DFT (r2SCAN) run on ZnHgMg2S4(102) surface (#121) finished: surface energy σ = 0.5 J/m2
DFT (r2SCAN) run on YPt2Si (Pnma), (110) surface finished: surface energy σ = 1.5 J/m2
DFT (r2SCAN) run on Al5Ir(310) surface (#140) finished: surface energy σ = 1.4 J/m2
DFT (r2SCAN) run on WNbTa(113) surface (#42) finished: surface energy σ = 2.7 J/m2
r2SCAN+rVV10 run on Zn2Cd2TeSe3(11-1) surface (#5) finished: surface energy σ = 0.5 J/m2
DFT (r2SCAN) run on Pt8Mn(301) surface (#139) finished: surface energy σ = 1.7 J/m2
DFT (r2SCAN) run on Tl3KSe2(401) surface (#12) (remark: perhaps lowered by a distortion) finished: surface energy σ = 0.1 J/m2
DFT (r2SCAN) run on Zn3Co2Hf3(11-21) surface (#189) finished: surface energy σ = 1.8 J/m2
r2SCAN+rVV10 run on Ce3SiS2 (Immm), (103) surface finished: surface energy σ = 0.8 J/m2
DFT (r2SCAN) run on GaHf3C(001) surface (#63) finished: surface energy σ = 2.2 J/m2
DFT (r2SCAN) run on GaCu2Sr(11-26) surface (#166) finished: surface energy σ = 1.0 J/m2
DFT (r2SCAN) run on InNi2Sc2(100) surface (#127), non-spin-polarized finished: surface energy σ = 1.6 J/m2
DFT (r2SCAN) run on Pd2CaGe2(001) surface (#139) finished: surface energy σ = 1.1 J/m2
DFT (r2SCAN) run on Ni3W2Si(0001) surface (#194) finished: surface energy σ = 3.1 J/m2
r2SCAN+D4 run on GeSb2Se4(10-17) surface (#160) (remark: may be polar) finished: surface energy σ = 0.4 J/m2
r2SCAN+rVV10 run on Ir4YCa(211) surface (#216) finished: surface energy σ = 2.4 J/m2
DFT (r2SCAN) run on Cu2Nb8O21 (C2/m), (310) surface finished: surface energy σ = 1.0 J/m2
DFT (r2SCAN) run on Yb3Ge5(11-21) surface (#189) finished: surface energy σ = 0.8 J/m2
DFT (r2SCAN) run on In6Bi17YO36(101) surface (#1) finished: surface energy σ = 0.4 J/m2
r2SCAN+D4 run on ScBiTe3(0001) surface (#160) finished: surface energy σ = 0.2 J/m2
r2SCAN+rVV10 run on TiCd3Hg8Te12(001) surface (#1) finished: surface energy σ = 0.3 J/m2
r2SCAN+rVV10 run on AgZn2InS4 (I-42m), (110) surface finished: surface energy σ = 0.6 J/m2
DFT (r2SCAN) run on Fe3Mn2Ge(20-23) surface (#194) finished: surface energy σ = 1.8 J/m2
DFT (r2SCAN) run on ilmenite-type MgSnO3 (R-3), (10-17) surface finished: surface energy σ = 1.2 J/m2